Simulation summary

Formula	Symmetry	Functional	Remark	Hole mass (harmonic mean over directions) [m_e]
tetragonal SrB2C2	No. 140	mTASK	-	0.537
orthorhombic CaSiPAs	No. 24	TASK	-	0.414
rhombohedral KNa2InCl6	No. 148	DFT-PBEsol	doubtful	4.627
orthorhombic IrSbTe	No. 29	optB88-vdW	doubtful	0.309